{"formula": "ZrO2", "sg": "P42/nmc", "case": "+1% uniaxial strain along [001]", "xc": "DFT-PBEsol", "E_strain [meV atom⁻¹]": 0.977, "applied uniaxial stress (σ > 0 for tension) [GPa]": 2.780}